First-principles data

compound; space group; system; theory; remark; result
2×1 reconstruction of the clean Si(001) surface; -; reaction Si3H8(g) → SiH(SiH3)2* + H* (dissociative adsorption) at neighbouring atoms of two dimers in one row (bare Si and bare Si), A = 2.36 nm² per surface cell; transition-state theory on RPBE//r2SCAN+rVV10; "r2SCAN+rVV10 missed its lab check on barriers; a barrierless path may exist; a state with two lone dangling bonds may have a lower, spin-polarized form"; "log10 of the rate of crossing the barrier in s⁻¹ (from the gas at 1 Torr, per free site, 400 °C) -2.3; log10 of the rate of crossing the barrier in s⁻¹ (from the gas at 1 Torr, per free site, 600 °C) -1.5; log10 of the rate of crossing the barrier in s⁻¹ (from the gas at 1 Torr, per free site, 800 °C) -1.0; log10 of the rate of crossing the barrier in s⁻¹ (from the gas at 1 Torr, per free site, 1000 °C) -0.6"
OH-terminated amorphous HfO2 (6.7 OH nm⁻²); -; "reaction O-[C3H9Si]* + Hf(NMe2)4 → O-Hf(NMe2)3* + [C3H9Si]NMe2 (Hf(NMe2)4 = tetrakis(dimethylamido)hafnium) at a full inhibitor layer of (dimethylamino)trimethylsilane (bound by SiMe3(NMe2) + H* → SiC3H9* + C2H7N; 2.5 per nm²), surface cell area 1.19 nm², p = 10 Pa"; transition-state theory on HSE06-D3(BJ)//r2SCAN+rVV10; "not checked against measurements; an unconfirmed saddle; one patch of a glass that a learned potential made; other bonds change too; with estimated vibrations"; log10 of the rate constant of the reaction from the adsorbed state in s⁻¹ (250 °C) -9.4
low-cristobalite SiO2(101) (single-silanol coverage: 4.9 nm⁻²); -; "band of the bend of OH bonded to Si (the lower in wavenumber of 2 such; one mode per cell) at the reacting site after the step O-SiH3* + H2O → O-SiH2(OH)* + H2 (earlier: SiH3(NiPr2) binds at O-H and loses NiPr2 as HNiPr2), in-plane cell area of 1.6 nm²"; rev-vdW-DF2; "not checked against measurements; the product may have lower forms"; infrared intensity (per cell, field normal to the surface) 21 km/mol
Si2Ti; Fddd; point defect Mo_Si, rich limits from the elemental reference phases or the onset of spontaneous vacancy formation, neglecting secondary compound phases; optB86b-vdW on r2SCAN geometries; not checked against measurements; "solution energy (Ti-rich, Mo from bulk Mo) 0.84 eV; solution energy (Si-rich, Mo from bulk Mo) 1.67 eV"
CH2NH/Rh(111) adsorption system; -; -; optB88-vdW//rev-vdW-DF2; the same calculation in rev-vdW-DF2 missed its lab check on binding energies; "harmonic free energy of adsorption at 10 Pa (200 °C) -0.31 eV; harmonic free energy of adsorption at 10 Pa (300 °C) -0.04 eV; harmonic free energy of adsorption at 10 Pa (400 °C) 0.23 eV"
bare (0001) face of ruthenium; -; "reaction HfCp(NMe2)3 → C11H22HfN3* + H* (by C-H scission; HfCp(NMe2)3 = (cyclopentadienyl)tris(dimethylamido)hafnium) at a full inhibitor layer of 3-hexyne (bound by hexyne → C6H9* + ½ H2; 3.2 per nm²), A = 1.57 nm² per cell"; r2SCAN+rVV10; "not checked against measurements; a product has no bond to the surface, and might desorb"; reaction energy (from the separated reactants to the adsorbed products) 0.38 eV
gas-phase reaction CH2NCCH → CH2N + CHC; -; -; RPBE//PBE0-D3(BJ); not checked against measurements; reaction enthalpy at 298 K 435.2 kJ/mol
amorphous indium gallium zinc oxide with an atomic ratio of In:Ga:Zn = 1:1:2; -; O atom (neighbours Ga at 1.88 Å (which has 4 O), Zn at 2.06 Å (4 O), In at 2.15 Å (6 O), In at 2.44 Å (6 O)), quenched, defect-free, sample ID 5; r2SCAN ΔSCF; "not checked against measurements; a learned potential made the glass"; core-level O 1s binding-energy shift (relative to its element's mean in the defect-free film) 0.11 eV